DFT results

Calculations on the clean ZrN(100) surface with an adsorbed Sn_2 cluster (lowest-lying isomer found, unreacted with the support) with RPBE (remark: the same calculation in r2SCAN+rVV10 missed its lab check) yield a −E_form per atom of the adsorbed cluster, relative to isolated adatoms (positive = stable) of -0.05 eV, a single-atom removal energy, referenced to an isolated adatom on the surface of -0.10 eV and an E_b/n relative to isolated gas-phase atoms (positive = bound) of 2.79 eV.

Calculations on interstitial O near the interface of Al2O3 on cation-terminated In0.5Ga0.5As(001) (0.7 Å into the In0.5Ga0.5As from interface 2, the lower cation-terminated (001) face of In0.5Ga0.5As against Al2O3, bonded to 1 Al + 1 Ga + 1 In at charge 0, bonded to 1 Al + 1 Ga at charge -2) with HISS (remark: one site in one model; one charge is only metastable; the defect moves or rebonds away from this site; not converged with the cell's size; the same calculation in HSE06 missed its lab check) yield a thermodynamic charge transition level ε(0/-2) referenced to the In0.5Ga0.5As valence band maximum of 0.89 eV.

With PBEsol ΔSCF on r²SCAN+rVV10 geometries, we obtain for a Cl atom (bonded to W) of intact adsorbed WCl5 on uncovered (111) face of rhodium (adsorbed at a surface density of 1.01 × 10¹⁴ per cm²) (remark: its lab check passed, but had no case like this; includes a rearrangement of the slab; may be in another magnetic state; at best metastable, as a reacted form is lower; a charge-transfer final state, so the main line may lie higher) a Cl 2p3/2 core-level binding energy relative to E_F (calibrated against one experimental peak) of 197.77 eV.

Calculations on the reaction Cu* + Cl* + H(Me2amd)(g) → Cu(Me2amd)* + HCl(g) (Me2amd = N,N'-dimethylacetamidinate) at a top Cu atom (originally bonded to 4 Cl) on CuCl2 (001) (in-plane supercell area: 1.67 nm2) with HSE06-D3(BJ)//r²SCAN+rVV10 (remark: not checked against measurements; a ligand is more a radical than an anion; a lower magnetic state may exist; its electronic state is in doubt) yield a ΔE_uptake of the ligand of 1.46 eV.

With DFT (r2SCAN), we obtain for a complex of Si incorporated on the Ge sublattice and an O vacancy defect in tetragonal germanium dioxide (charge +2, C2v symmetry, local vibrational mode: the only one, mainly a stretch of O-Si) a fraction of the mode's kinetic energy on one O atom 1.66 Å from the defect Si atom of 0.67, a fractional contribution of the defect's silicon atom to the kinetic energy of the mode of 0.14 and a fractional contribution to the mode kinetic energy from an O atom in the neighbourhood of the defect of 0.10.

With DFT (r2SCAN), we obtain for a Zn atom (bonded to 4 O; to 5 O without the defect; 3.83 Å from the defect) at an O vacancy holding two H (charge +2; as one H on metal and a hydroxyl; the missing O was bonded to 2 In and 2 Zn; nearest metals In at 2.1 Å, In at 2.1 Å, Zn at 2.2 Å, Zn at 2.5 Å and Ga at 3.4 Å) in a-InGaZnO4 obtained at a quenching rate of 3 K ps⁻¹ (remark: such values missed their lab check; a learned potential made the glass) a C_Q(⁶⁷Zn) of 32.8 MHz and a quadrupolar asymmetry parameter η_Q of 0.19.

With DFT (r2SCAN), we obtain for a complex of Al incorporated on the Ga sublattice and a Ga vacancy defect in gallium nitride (GaN) (charge -1, C1 symmetry, local vibrational mode: the 4th highest of 5, in a phonon gap) a polar angle θ of the displacement relative to c (defect Al) of 42 °.

With HSE06 on r²SCAN geometries, we obtain for an O atom (bonded to 2 In and 1 Zn at 2.03 to 2.13 Å) in a-InZnO (In:Zn = 1:2) (no defects, quench #6) (remark: such values missed their lab check; a learned potential made the glass) a NQCC C_Q for ¹⁷O of -4.36 MHz.

Calculations on the gas-phase oxidative addition IrH(PF3)3 + SiH4 → IrH2(SiH3)(PF3)3 with PBE0-D3(BJ)//ωB97X-D3(BJ) (remark: the same calculation in ωB97M-V missed its lab check on transition metals' reaction enthalpies) yield a ΔH_rxn at 298 K of -158.6 kJ/mol.

With rev-vdW-DF2//r²SCAN+rVV10, we obtain for the etch step (*O)SiF3 + Cl2(g) → *OCl + SiClF3(g) (Cl2 breaking the last Si-O back bond; once the site has reacted with 1 HF) on F-covered amorphous SiO2 (4.1 F atoms/nm²) (initial first coordination shell of one Si: F at 1.56, 1.56, 1.57 Å and O at 1.60 Å, in-plane cell area 1.45 nm²) (remark: not checked against measurements; one patch of a glass that a learned potential made; one site of one small amorphous model; the surface is metastable, as it has a lower form) an adsorption energy before reaction (negative if bound) of -0.17 eV, an energy of the separated products relative to the separated reactants of 1.32 eV, a reaction energy from the separated reactants to the separated products, at the best site found of 1.19 eV, an energy of reaction from the isolated reactants to the adsorbed products, without desorption of 1.05 eV and a product desorption energy of 0.27 eV.

With LAK on r²SCAN geometries, we obtain for an In atom (bonded to 5 O; 3.00 Å from the defect) at interstitial H (charge -1; as H on metal; nearest metals In at 1.8 Å, In at 2.3 Å, In at 2.7 Å, In at 3.0 Å and Ga at 3.2 Å) in In-Ga-Zn oxide (amorphous, 3:1:1 metal atomic ratio) (remark: such values missed their lab check, which had only other elements; a learned potential made the glass; usually not the lowest form at this charge) a ¹¹⁵In quadrupolar coupling constant C_Q of 104 MHz.

Calculations on C on As's site next to Sn on In's site in CuAu-I ordered InGaAs2 (P-4m2) (an ordered alloy, in its lowest form at each charge) with hybrid DFT (HSE06) (remark: not checked against measurements) yield a P_min (q = 0), lowest principal value of the elastic dipole tensor P_ij (P > 0 for expansion) of -12.7 eV, a second-largest principal component of the elastic dipole tensor for charge state 0 (positive if the defect expands the lattice) of -12.6 eV and a P_1 in the 0 charge state (elastic dipole principal values ordered P_1 ≥ P_2 ≥ P_3, positive for dilatation of the crystal) of -10.8 eV.